Relaxed structures from a DFT study of these cases:
- an O vacancy with added H and F near the interface of amorphous HfO2 on amorphous SiO2
- an O vacancy near the interface of amorphous HfO2 on amorphous SiO2

They can include metastable forms and reference structures, such as a clean host or a free molecule. Learned potentials proposed many of the starting structures, and made any amorphous part.

A periodic cell (FHHf40O149Si35, charge +1, net moment 1 μB), relaxed in r2SCAN:
226
Lattice="11 0 0 0 11 0 0 0 24.3671" pbc="T T T"
O 7 3.693 0.06
Hf 8.018 7.359 0.096
Si 7.955 2.378 0.151
Hf 3.261 10.779 0.206
O 1.145 3.264 0.541
O 0.719 8.712 0.471
O 6.997 1.273 0.934
Hf 4.313 7.628 0.856
O 9.284 2.811 1.023
Hf 10.582 4.658 1.118
O 1.574 0.272 1.248
O 6.231 8.029 1.182
Hf 10.768 10.355 1.262
O 9.029 8.731 1.354
O 8.701 5.859 1.458
Hf 7.249 10.098 1.45
O 3.951 0.908 1.845
O 3.363 9.277 1.884
O 9.021 0.163 1.952
Hf 2.192 2.119 2.034
O 0.654 5.918 2.246
O 4.213 3.41 2.477
O 3.472 6.729 2.458
Hf 5.662 1.975 2.635
O 0.198 1.539 2.924
O 0.216 9.168 2.934
O 5.807 10.788 2.898
O 7.375 3.052 2.96
Hf 9.245 1.926 3.051
O 9.827 4.164 3.186
Hf 7.901 5.017 3.2
Hf 1.673 7.699 3.18
O 7.54 9.149 3.263
O 1.605 3.55 3.368
Hf 9.354 8.319 3.368
Hf 3.717 10.483 3.488
Hf 4.024 5.099 3.627
O 5.985 5.538 3.644
O 2.563 1.052 3.919
O 8.171 0.634 4.321
Hf 0.409 5.051 4.274
O 8.384 6.71 4.307
O 10.961 7.169 4.37
O 2.755 8.8 4.482
O 5.382 1.681 4.584
O 2.218 6.031 4.573
Hf 6.677 10.122 4.795
Hf 1.121 2.049 4.942
O 10.004 2.365 5.127
O 4.681 10.219 5.229
O 3.925 3.904 5.315
O 9.28 9.159 5.26
O 7.664 4.478 5.434
O 6.151 8.21 5.434
O 0.302 0.227 5.639
O 4.47 6.344 5.572
Hf 6.563 6.261 5.731
O 1.306 3.916 5.775
Hf 9.231 0.383 6.01
O 10.204 5.354 5.962
Hf 4.141 8.405 6.138
Hf 9.865 7.372 6.167
Hf 4.462 2.161 6.257
Hf 9.123 3.674 6.53
Hf 2.794 5.212 6.512
O 2.435 1.632 6.618
O 7.324 10.669 6.652
O 8.106 6.918 7.044
O 8.44 1.871 7.119
O 0.438 8.238 7.085
Hf 0.867 10.277 7.246
O 2.725 9.593 7.443
O 6.001 2.892 7.498
O 4.877 0.645 7.575
O 3.348 6.964 7.632
O 9.837 10.438 7.779
O 1.256 5.66 7.875
O 5.977 5.782 7.929
O 5.111 8.848 7.866
O 0.094 3.119 7.96
O 3.469 3.787 7.955
Hf 6.836 0.943 8.127
O 8.916 4.412 8.399
Hf 1.909 2.297 8.509
Hf 1.667 7.604 8.641
O 0.898 0.56 8.796
Hf 7.89 6.178 8.949
Hf 5.321 4.053 8.978
Hf 4.141 10.325 9.034
Hf 10.906 4.706 9.132
O 9.905 6.664 9.185
Hf 4.87 7.487 9.33
H 3.175 5.365 9.411
O 6.258 10.574 9.543
O 8.405 1.243 9.643
O 3.34 1.408 9.632
O 3.135 8.495 9.746
O 0.415 9.037 9.693
O 6.891 7.68 9.767
Hf 10.081 10.841 9.783
O 6.973 4.705 10.081
O 3.863 5.58 10.064
O 5.788 2.487 10.227
O 1.419 3.586 10.24
O 1.151 6.344 10.283
Hf 7.99 2.971 10.623
O 9.073 9.28 10.71
O 9.875 3.765 10.844
Hf 10.474 7.66 10.877
Hf 7.022 9.386 10.976
O 10.676 0.956 11.282
O 4.149 10.701 11.299
O 5.097 8.318 11.422
Hf 4.13 1.788 11.503
O 8.87 6.589 11.597
Hf 0.339 2.686 11.779
F 3.6 3.815 11.857
Hf 2.247 5.519 11.886
O 7.28 10.897 12.199
Si 4.234 9.402 12.28
O 2.237 1.673 12.422
O 7.825 2.46 12.458
O 0.72 7.055 12.508
O 7.287 8.164 12.928
O 2.784 9.072 12.907
O 5.412 1.608 12.97
O 1.006 4.377 12.977
Si 6.98 1.208 13.085
Si 8.387 6.947 13.085
O 3.413 6.282 13.25
O 5.228 9.705 13.554
Si 1.677 1.389 13.947
O 0.339 2.34 13.925
O 7.745 5.755 13.942
O 9.635 7.627 13.872
Si 0.186 7.165 14.063
O 1.268 10.849 14.117
Si 6.293 8.666 14.176
Si 2.052 9.452 14.315
O 9.548 3.997 14.465
O 7.473 0.949 14.603
Si 0.184 4.143 14.554
Si 4.348 6.197 14.57
O 5.521 7.328 14.61
O 4.948 4.688 14.666
O 0.351 5.793 14.834
O 0.984 8.354 14.772
O 2.785 1.836 14.999
Si 8.329 4.815 15.144
O 7.296 9.373 15.223
O 3.163 9.569 15.457
Si 7.84 10.85 15.709
O 7.149 3.884 15.75
Si 5.545 3.904 15.971
O 3.549 6.449 15.965
O 0.654 3.721 16.053
O 9.412 10.928 16.117
O 5.001 2.393 16.163
O 8.853 5.771 16.345
Si 3.498 1.891 16.458
O 0.531 1.249 16.992
Si 3.502 9.908 16.988
O 7.096 0.171 17.101
O 3.375 0.488 17.216
O 5.048 9.606 17.236
Si 1.033 2.788 17.301
O 4.975 4.678 17.29
Si 10.134 0.54 17.444
O 2.643 2.882 17.407
Si 4.26 6.133 17.397
O 5.501 7.116 17.68
Si 9.015 5.73 17.952
O 2.601 9.022 17.978
Si 6.276 10.197 18.07
O 9.282 1.693 18.219
O 10.338 6.527 18.424
O 8.961 4.214 18.461
O 3.17 6.437 18.551
O 7.118 8.911 18.583
O 10.338 10.386 18.559
O 0.36 3.225 18.708
O 7.797 6.407 18.715
Si 6.582 7.405 18.831
Si 9.788 2.989 19.056
Si 2.67 7.885 19.129
O 5.886 0.066 19.37
O 1.222 7.719 19.747
Si 10.708 7.211 19.842
Si 9.824 10.115 20.076
O 9.816 8.51 20.244
O 5.965 7.155 20.302
O 3.684 8.416 20.294
O 8.346 10.696 20.376
Si 6.904 0.392 20.579
O 7.077 1.984 20.719
O 9.541 2.832 20.654
O 10.519 6.122 21.04
O 10.832 10.872 21.11
Si 4.699 7.546 21.214
Si 8.203 2.777 21.566
O 3.857 6.263 21.714
O 7.658 4.251 21.927
O 6.201 10.85 21.924
O 0.928 1.873 22.541
O 5.323 8.409 22.456
Si 0.366 0.334 22.556
Si 10.648 6.569 22.598
O 1.012 7.508 22.559
O 5.113 4.207 22.707
O 2.509 4.122 22.767
Si 3.796 5.135 22.888
O 1.675 10.299 22.894
O 8.414 2.001 22.997
Si 6.083 9.72 23.036
Si 6.619 4.61 23.125
O 9.386 7.425 23.078
Si 1.894 2.8 23.476
O 6.757 6.141 23.534
Si 1.545 8.695 23.478
O 10.761 5.344 23.663
O 10.38 0.043 23.775
O 3.128 8.661 23.844
O 7.489 9.38 23.768
O 3.031 1.801 24.074
O 3.861 5.937 24.284
O 5.24 10.302 24.314

A periodic cell (FHHf40O149Si35, charge -1, net moment 1 μB), relaxed in r2SCAN:
226
Lattice="11 0 0 0 11 0 0 0 24.3671" pbc="T T T"
O 7.012 3.665 0.03
Si 7.979 2.359 0.14
Hf 8.012 7.341 0.099
Hf 3.247 10.759 0.249
O 0.717 8.657 0.407
O 1.156 3.275 0.541
O 7.036 1.24 0.914
Hf 4.297 7.606 0.901
O 9.303 2.796 0.996
Hf 10.566 4.666 1.126
O 1.528 0.275 1.248
O 6.222 8.01 1.162
Hf 10.775 10.274 1.198
O 9.037 8.714 1.339
O 8.681 5.837 1.418
Hf 7.29 10.099 1.461
O 9.1 0.162 1.945
O 3.949 0.88 1.85
O 3.374 9.279 1.881
Hf 2.245 2.158 2.056
O 0.636 5.931 2.226
O 4.296 3.362 2.403
O 3.451 6.705 2.481
Hf 5.702 1.934 2.644
O 0.278 1.778 2.934
O 7.408 3.015 2.939
O 0.232 9.144 2.899
O 5.818 10.766 2.879
Hf 9.277 1.945 3.057
O 9.822 4.163 3.155
Hf 7.883 5.005 3.205
Hf 1.669 7.663 3.244
O 7.557 9.14 3.244
O 1.927 3.737 3.328
Hf 9.371 8.311 3.385
Hf 3.693 10.492 3.52
Hf 3.936 4.992 3.608
O 5.947 5.472 3.626
O 2.558 1.078 3.921
O 8.175 0.612 4.279
Hf 0.47 4.997 4.26
O 8.365 6.701 4.254
O 10.937 7.177 4.386
O 2.747 8.836 4.486
O 5.374 1.67 4.581
O 2.229 6.078 4.632
Hf 6.684 10.11 4.785
Hf 1.085 2.132 4.937
O 9.937 2.296 5.126
O 4.691 10.222 5.229
O 9.281 9.152 5.256
O 4.003 3.946 5.354
O 7.677 4.476 5.402
O 6.165 8.211 5.406
O 0.312 0.252 5.641
O 4.471 6.394 5.601
Hf 6.537 6.256 5.697
O 1.427 3.926 5.832
Hf 9.237 0.379 5.99
O 10.233 5.342 5.965
Hf 9.908 7.365 6.182
Hf 4.151 8.416 6.174
Hf 4.452 2.157 6.268
Hf 9.141 3.686 6.504
Hf 2.814 5.256 6.541
O 7.327 10.673 6.623
O 2.449 1.621 6.655
O 8.107 6.93 6.988
O 8.448 1.883 7.095
O 0.435 8.294 7.098
Hf 0.89 10.346 7.268
O 5.988 2.917 7.52
O 2.719 9.565 7.455
O 4.883 0.659 7.555
O 3.38 6.974 7.705
O 9.841 10.467 7.775
O 1.24 5.73 7.871
O 5.997 5.757 7.885
O 5.151 8.851 7.858
O 0.116 3.155 7.957
O 3.465 3.819 8.001
Hf 6.846 0.985 8.072
O 8.924 4.423 8.379
Hf 1.927 2.309 8.515
Hf 1.689 7.676 8.649
O 0.865 0.612 8.822
Hf 7.863 6.174 8.876
Hf 5.308 4.083 8.992
Hf 10.91 4.744 9.114
Hf 4.253 10.296 9.071
O 9.87 6.686 9.168
H 3.169 5.411 9.448
Hf 4.878 7.521 9.398
O 6.335 10.7 9.506
O 8.417 1.32 9.62
O 3.335 1.4 9.668
O 0.402 9.079 9.701
O 6.907 7.627 9.82
O 3.143 8.554 9.776
Hf 10.018 10.853 9.787
O 6.98 4.723 10.068
O 3.812 5.589 10.155
O 5.749 2.544 10.286
O 1.417 3.624 10.253
O 1.132 6.383 10.281
Hf 7.981 2.996 10.63
O 9.008 9.287 10.671
O 9.87 3.779 10.842
Hf 10.421 7.699 10.844
Hf 6.846 9.377 10.919
O 10.642 0.96 11.299
O 4.271 10.667 11.333
Hf 4.136 1.79 11.514
O 5.031 8.183 11.582
O 8.905 6.586 11.656
Hf 0.329 2.69 11.752
F 3.556 3.797 11.924
Hf 2.222 5.534 11.861
O 7.233 10.87 12.2
Si 4.224 9.37 12.329
O 2.222 1.631 12.425
O 7.821 2.441 12.462
O 0.674 7.093 12.508
O 2.74 9.129 12.923
O 5.404 1.622 13.006
O 0.968 4.382 12.962
O 7.276 8.163 12.952
Si 6.966 1.184 13.069
Si 8.38 6.962 13.114
O 3.363 6.285 13.273
O 5.187 9.693 13.63
Si 1.65 1.384 13.94
O 0.327 2.349 13.923
O 7.722 5.754 13.952
O 9.601 7.622 13.961
Si 0.16 7.17 14.063
Si 6.279 8.648 14.184
O 1.213 10.857 14.169
Si 2.01 9.464 14.335
O 9.534 3.994 14.475
Si 0.174 4.147 14.529
O 7.467 0.93 14.598
Si 4.321 6.195 14.565
O 5.508 7.309 14.637
O 4.919 4.681 14.668
O 0.343 5.793 14.83
O 0.965 8.348 14.796
O 2.764 1.823 15.001
Si 8.312 4.811 15.137
O 7.277 9.349 15.252
O 3.124 9.575 15.48
O 7.133 3.876 15.75
Si 7.827 10.832 15.697
O 0.649 3.727 16.038
Si 5.53 3.897 15.96
O 3.53 6.438 15.974
O 9.403 10.916 16.108
O 4.987 2.386 16.163
Si 3.484 1.884 16.45
O 8.829 5.759 16.352
O 0.524 1.251 16.977
Si 3.489 9.91 16.998
O 7.097 0.162 17.1
O 3.372 0.491 17.232
O 5.034 9.602 17.248
Si 1.024 2.793 17.277
O 4.971 4.668 17.29
Si 10.13 0.534 17.423
O 2.634 2.881 17.401
Si 4.261 6.126 17.39
O 5.508 7.105 17.662
Si 9.002 5.718 17.951
O 2.598 9.026 18
Si 6.275 10.188 18.066
O 9.282 1.683 18.209
O 10.329 6.513 18.417
O 8.948 4.203 18.466
O 10.348 10.377 18.533
O 3.186 6.434 18.559
O 7.111 8.9 18.584
O 0.354 3.227 18.689
O 7.794 6.399 18.729
Si 6.575 7.393 18.826
Si 9.787 2.979 19.047
Si 2.671 7.876 19.136
O 5.896 0.055 19.371
O 1.217 7.69 19.731
Si 10.701 7.196 19.836
Si 9.846 10.114 20.056
O 9.824 8.509 20.225
O 5.941 7.132 20.284
O 3.67 8.407 20.31
O 8.369 10.696 20.355
Si 6.924 0.383 20.572
O 9.559 2.818 20.644
O 7.097 1.976 20.693
O 10.494 6.112 21.03
O 10.873 10.873 21.066
Si 4.697 7.539 21.224
Si 8.218 2.764 21.556
O 3.859 6.257 21.73
O 7.666 4.237 21.903
O 6.235 10.851 21.92
O 5.345 8.419 22.427
Si 0.391 0.31 22.534
O 0.946 1.852 22.543
O 1.02 7.488 22.507
Si 10.643 6.56 22.594
O 5.123 4.196 22.686
O 2.525 4.1 22.763
Si 3.805 5.118 22.899
O 1.696 10.27 22.864
O 8.429 1.983 22.977
Si 6.084 9.727 23.04
Si 6.63 4.594 23.109
O 9.385 7.426 23.07
Si 1.572 8.662 23.437
Si 1.9 2.787 23.495
O 6.768 6.127 23.497
O 10.764 5.333 23.642
O 10.373 10.989 23.711
O 3.142 8.62 23.84
O 7.487 9.381 23.774
O 3.037 1.789 24.087
O 3.878 5.91 24.296
O 5.219 10.322 24.281

A periodic cell (FHHf40O149Si35), relaxed in r2SCAN:
226
Lattice="11 0 0 0 11 0 0 0 24.3671" pbc="T T T"
O 7.017 3.657 0.052
Hf 8.032 7.342 0.127
Si 7.998 2.358 0.167
Hf 3.264 10.753 0.231
O 1.185 3.269 0.549
O 0.73 8.695 0.469
O 7.029 1.238 0.917
Hf 4.315 7.598 0.903
O 9.309 2.798 1.054
Hf 10.597 4.647 1.156
O 6.236 8.002 1.219
O 1.571 0.27 1.274
Hf 10.784 10.321 1.286
O 8.705 5.803 1.44
O 9.028 8.698 1.404
Hf 7.275 10.071 1.497
O 3.948 0.88 1.856
O 3.37 9.259 1.907
O 9.048 0.148 1.977
Hf 2.209 2.126 2.059
O 0.634 5.923 2.294
O 4.196 3.374 2.457
O 3.453 6.691 2.479
Hf 5.666 1.95 2.588
O 7.382 3.015 2.948
O 5.806 10.742 2.883
O 0.21 1.562 2.956
O 0.232 9.125 2.954
Hf 9.248 1.912 3.099
O 9.827 4.154 3.213
Hf 7.892 4.986 3.188
Hf 1.682 7.663 3.244
O 7.569 9.181 3.333
O 1.615 3.567 3.382
Hf 9.353 8.304 3.439
Hf 3.732 10.474 3.51
O 5.969 5.483 3.63
Hf 3.995 5.042 3.667
O 2.588 1.06 3.953
Hf 0.393 5.037 4.335
O 8.356 6.677 4.261
O 8.193 0.632 4.356
O 10.965 7.153 4.448
O 5.403 1.608 4.505
O 2.771 8.792 4.523
O 2.213 6 4.615
Hf 1.082 2.032 4.944
Hf 6.661 10.178 4.857
O 9.964 2.395 5.18
O 3.865 3.808 5.291
O 9.289 9.097 5.328
O 4.653 10.259 5.289
O 7.656 4.461 5.449
O 0.219 0.21 5.527
O 6.136 8.228 5.451
O 4.487 6.284 5.579
Hf 6.568 6.252 5.703
O 1.277 3.883 5.818
O 10.187 5.342 6.023
Hf 9.173 0.401 6.115
Hf 4.372 1.991 6.158
Hf 4.172 8.381 6.2
Hf 9.925 7.378 6.259
O 2.325 1.498 6.609
Hf 9.087 3.677 6.59
Hf 2.811 5.133 6.583
O 7.273 10.792 6.684
O 8.108 6.917 7.013
O 0.539 8.233 7.109
Hf 0.953 10.291 7.087
O 5.834 2.825 7.247
O 8.537 1.87 7.314
O 2.793 9.603 7.449
O 4.818 0.614 7.639
O 3.34 6.939 7.608
O 9.916 10.335 7.733
O 3.432 3.648 7.911
O 1.263 5.652 7.913
O 5.986 5.788 7.888
O 5.114 8.752 7.965
O 0.104 3.111 8.065
Hf 6.755 1.182 8.3
Hf 1.911 2.291 8.52
O 8.928 4.408 8.483
O 0.928 0.489 8.662
Hf 1.697 7.551 8.695
Hf 5.428 3.955 8.902
Hf 7.886 6.186 8.9
Hf 4.1 10.34 9.027
Hf 10.93 4.729 9.202
O 9.896 6.661 9.166
Hf 4.858 7.278 9.365
O 3.227 1.239 9.625
O 6.122 10.513 9.635
O 6.903 7.671 9.741
O 3.211 8.422 9.749
O 0.502 9.012 9.744
Hf 10.272 10.696 9.712
O 8.358 1.041 9.835
O 3.977 5.57 10.088
O 5.577 2.371 10.155
O 6.9 4.854 10.174
O 1.525 3.626 10.313
Hf 7.983 3.191 10.419
O 1.13 6.333 10.405
H 8.043 0.675 10.719
O 9.083 9.246 10.655
O 9.919 3.803 10.825
Hf 10.464 7.668 10.921
Hf 7.05 9.322 10.973
O 10.784 0.969 11.087
O 5.129 8.303 11.319
O 3.963 10.589 11.285
Hf 4.114 1.661 11.473
Hf 2.552 5.256 11.539
Hf 0.296 2.676 11.83
O 8.95 6.622 11.791
F 3.816 3.687 11.88
O 7.442 10.965 12.049
Si 4.213 9.31 12.232
O 7.765 2.516 12.282
O 2.238 1.733 12.371
O 0.468 7.613 12.608
O 5.427 1.482 12.911
O 7.301 8.214 12.942
Si 7.026 1.25 12.963
O 1.011 4.394 12.979
O 2.901 8.833 13.025
O 3.396 6.13 13.103
Si 8.395 7.007 13.238
O 5.289 9.754 13.394
O 0.217 2.084 13.779
Si 1.646 1.345 13.857
O 7.658 5.826 14.041
O 1.443 10.769 13.975
Si 6.239 8.691 14.137
Si 0.091 7.436 14.162
O 9.484 7.696 14.223
O 9.59 4.157 14.331
Si 4.303 6.154 14.431
Si 2.155 9.394 14.363
O 7.524 0.942 14.483
Si 0.208 4.449 14.455
O 5.404 7.367 14.454
O 4.987 4.686 14.592
O 0.402 6.015 14.807
O 2.705 1.849 14.949
O 0.991 8.482 14.983
Si 8.325 4.804 15.12
O 7.154 9.406 15.25
O 3.274 9.577 15.502
O 7.163 3.815 15.685
Si 7.734 10.894 15.673
O 0.653 3.773 15.855
Si 5.552 3.904 15.905
O 3.541 6.421 15.853
O 4.932 2.425 16.115
O 9.279 10.911 16.184
Si 3.419 1.94 16.394
O 8.889 5.641 16.388
O 0.412 1.331 16.893
O 6.887 0.285 16.992
Si 0.944 2.871 17.148
Si 3.426 9.968 17.054
O 3.292 0.555 17.196
O 5.019 4.723 17.216
O 2.551 2.944 17.322
Si 4.324 6.195 17.265
Si 10.073 0.577 17.436
O 5.602 7.165 17.458
O 4.912 9.641 17.514
Si 8.979 5.699 17.991
O 2.453 9.097 17.997
Si 6.241 10.304 18.085
O 9.212 1.71 18.236
O 0.241 3.351 18.532
O 10.344 6.424 18.456
O 3.287 6.552 18.451
O 7.151 9.018 18.475
O 8.787 4.227 18.607
O 10.386 10.457 18.563
O 7.82 6.536 18.671
Si 6.585 7.512 18.688
Si 9.733 3.019 19.046
Si 2.661 7.917 19.095
O 5.97 0.155 19.419
O 1.256 7.572 19.733
Si 10.723 7.154 19.847
O 5.894 7.26 20.127
Si 9.89 10.117 20.073
O 9.887 8.507 20.193
O 3.617 8.461 20.302
O 8.412 10.681 20.404
Si 6.995 0.419 20.628
O 9.639 2.833 20.663
O 7.183 2.008 20.756
O 10.497 6.109 21.076
Si 4.695 7.59 21.15
O 10.897 10.848 21.125
Si 8.31 2.797 21.598
O 3.919 6.271 21.682
O 7.75 4.266 21.958
O 6.289 10.888 21.972
O 5.366 8.441 22.371
Si 0.405 0.319 22.581
O 0.962 1.862 22.562
Si 10.657 6.566 22.63
O 1.026 7.501 22.556
O 5.167 4.212 22.669
O 2.566 4.11 22.764
Si 3.848 5.14 22.86
O 1.715 10.284 22.919
O 8.513 2.012 23.02
Si 6.107 9.72 23.04
Si 6.665 4.6 23.128
O 9.404 7.432 23.11
Si 1.938 2.796 23.489
O 6.782 6.13 23.543
Si 1.572 8.673 23.488
O 10.787 5.346 23.696
O 10.411 0.016 23.788
O 7.491 9.351 23.802
O 3.151 8.621 23.862
O 3.061 1.781 24.084
O 3.907 5.932 24.263
O 5.229 10.284 24.298

A periodic cell (FHHf40O149Si35, charge +1, net moment 1 μB), relaxed in r2SCAN:
226
Lattice="11 0 0 0 11 0 0 0 24.3671" pbc="T T T"
O 7.042 3.69 0.094
Hf 8.038 7.372 0.133
Si 8.013 2.381 0.195
Hf 3.289 10.756 0.244
O 0.79 8.689 0.513
O 1.202 3.294 0.566
O 7.046 1.255 0.934
Hf 4.339 7.6 0.91
O 9.324 2.818 1.089
Hf 10.612 4.646 1.151
O 6.251 8.031 1.243
O 1.589 0.268 1.3
Hf 10.802 10.319 1.293
O 9.044 8.722 1.404
O 8.72 5.831 1.457
Hf 7.28 10.093 1.493
O 3.977 0.882 1.872
O 3.403 9.268 1.903
O 9.068 0.158 1.991
Hf 2.236 2.129 2.061
O 0.642 5.921 2.303
O 4.201 3.369 2.482
O 3.448 6.701 2.485
Hf 5.679 1.951 2.651
O 5.839 10.788 2.918
O 0.225 1.591 2.974
O 7.397 3.011 2.972
O 0.217 9.124 2.978
Hf 9.265 1.907 3.109
O 9.828 4.162 3.235
Hf 7.896 4.98 3.159
Hf 1.662 7.656 3.227
O 7.575 9.178 3.327
O 1.656 3.584 3.403
Hf 9.349 8.291 3.426
Hf 3.732 10.478 3.507
O 5.963 5.477 3.612
Hf 3.973 5.046 3.652
O 2.581 1.051 3.938
Hf 0.388 5.032 4.337
O 8.338 6.66 4.285
O 8.203 0.622 4.381
O 10.934 7.13 4.45
O 2.74 8.798 4.512
O 5.398 1.671 4.592
O 2.199 6.014 4.623
Hf 6.687 10.148 4.869
Hf 1.117 2.036 4.951
O 9.973 2.373 5.2
O 4.689 10.209 5.24
O 3.89 3.872 5.33
O 9.293 9.085 5.333
O 7.626 4.424 5.443
O 6.162 8.202 5.444
O 0.255 0.213 5.556
Hf 6.543 6.232 5.639
O 4.484 6.302 5.556
O 1.269 3.898 5.829
Hf 9.19 0.394 6.122
O 10.174 5.314 6.056
Hf 4.157 8.374 6.134
Hf 9.864 7.336 6.247
Hf 4.445 2.131 6.268
O 2.411 1.596 6.594
Hf 9.06 3.646 6.558
Hf 2.778 5.157 6.574
O 7.309 10.727 6.715
O 8.052 6.825 7.023
Hf 0.931 10.143 7.034
O 0.512 8.109 7.134
O 8.484 1.85 7.311
O 2.835 9.672 7.322
O 5.889 2.913 7.49
O 3.242 6.988 7.523
O 4.888 0.596 7.584
O 9.923 10.303 7.733
O 3.404 3.665 7.944
O 5.111 8.744 7.918
O 1.268 5.549 8.008
O 5.853 5.742 7.997
O 0.053 3.027 8.054
Hf 6.775 1.083 8.325
Hf 1.865 2.22 8.492
O 8.823 4.28 8.503
O 1.024 0.363 8.607
Hf 1.665 7.443 8.758
Hf 7.814 6.085 8.889
Hf 4.054 10.323 8.935
Hf 5.167 4.001 9.096
Hf 10.862 4.635 9.21
O 9.822 6.531 9.215
Hf 4.859 7.305 9.304
O 3.332 1.283 9.551
O 3.182 8.447 9.674
O 0.464 8.91 9.715
O 6.075 10.461 9.66
Hf 10.303 10.621 9.693
O 6.914 7.608 9.756
O 8.424 0.922 9.853
O 3.85 5.639 9.958
O 5.822 2.262 10.086
O 6.837 4.723 10.166
O 1.478 3.577 10.293
Hf 7.975 3.079 10.431
O 1.084 6.284 10.496
O 9.059 9.203 10.64
H 8.102 0.564 10.742
O 9.893 3.723 10.849
Hf 10.387 7.618 10.94
O 10.947 0.926 10.984
Hf 7.029 9.267 10.998
F 4.018 3.648 11.277
O 5.102 8.247 11.273
O 3.864 10.526 11.263
Hf 4.191 1.552 11.414
Hf 2.493 5.143 11.482
Hf 0.288 2.609 11.847
O 8.965 6.572 11.927
O 7.474 10.913 12.05
Si 4.178 9.236 12.189
O 2.388 1.889 12.338
O 7.851 2.444 12.306
O 0.375 7.849 12.601
O 5.476 1.468 12.873
Si 7.07 1.195 12.971
O 1.017 4.366 12.953
O 3.446 5.932 13.012
O 7.281 8.184 12.976
O 2.944 8.66 13.044
O 5.278 9.72 13.318
Si 8.4 7.021 13.352
O 0.304 1.898 13.721
Si 1.831 1.414 13.827
O 1.951 10.837 13.956
Si 6.177 8.657 14.139
O 9.633 4.167 14.24
O 7.687 5.859 14.203
Si 0.071 7.598 14.158
O 9.463 7.781 14.318
Si 0.227 4.562 14.419
Si 4.303 6.05 14.376
O 5.345 7.316 14.395
Si 2.313 9.348 14.388
O 7.514 0.891 14.495
O 5.044 4.617 14.584
O 0.44 6.134 14.685
O 2.768 2.141 14.896
O 0.985 8.646 14.966
Si 8.392 4.734 15.148
O 7.051 9.384 15.28
O 3.423 9.347 15.558
O 7.204 3.775 15.72
Si 7.671 10.862 15.713
O 0.692 3.853 15.786
O 3.462 6.308 15.752
Si 5.589 3.908 15.95
O 4.922 2.458 16.256
O 9.203 10.903 16.255
Si 3.375 2.005 16.389
O 9.13 5.4 16.417
O 0.297 1.436 16.85
O 3.08 0.526 16.934
O 6.798 0.309 16.989
Si 0.878 2.952 17.11
Si 3.366 9.956 17.059
O 5.081 4.836 17.197
Si 4.213 6.219 17.199
O 2.482 2.945 17.363
O 5.323 7.377 17.419
Si 10.002 0.655 17.459
O 4.768 9.855 17.772
Si 8.923 5.708 17.983
O 2.365 9.075 17.966
O 9.14 1.804 18.249
O 7.616 6.568 18.189
Si 6.19 10.41 18.171
O 3.119 6.489 18.36
O 0.136 3.49 18.452
O 10.192 6.54 18.51
O 7.053 9.074 18.496
Si 6.455 7.565 18.564
O 10.375 10.568 18.6
O 8.687 4.338 18.797
Si 9.677 3.105 19.071
Si 2.598 7.882 19.051
O 6.027 0.31 19.478
O 1.21 7.589 19.75
Si 10.668 7.22 19.887
O 5.913 7.183 20.046
Si 9.903 10.196 20.109
O 3.628 8.389 20.212
O 9.867 8.588 20.238
O 8.441 10.776 20.464
Si 7.037 0.529 20.697
O 9.691 2.87 20.688
O 7.218 2.116 20.831
O 10.462 6.155 21.1
Si 4.729 7.572 21.083
O 10.948 10.885 21.147
Si 8.381 2.87 21.65
O 3.968 6.277 21.69
O 7.838 4.34 22.036
O 6.324 10.976 22.028
O 5.406 8.499 22.253
Si 0.441 0.334 22.608
O 0.996 1.875 22.596
O 1.045 7.506 22.58
O 5.214 4.22 22.678
Si 10.668 6.585 22.651
O 2.606 4.118 22.777
Si 3.892 5.147 22.866
Si 6.122 9.742 23.015
O 1.745 10.289 22.954
O 8.571 2.058 23.061
O 9.432 7.462 23.15
Si 6.698 4.631 23.162
Si 1.968 2.817 23.512
Si 1.608 8.669 23.511
O 6.768 6.166 23.578
O 10.794 5.351 23.703
O 10.436 0.013 23.803
O 7.495 9.356 23.797
O 3.192 8.613 23.859
O 3.076 1.804 24.139
O 3.938 5.93 24.276
O 5.242 10.272 24.292
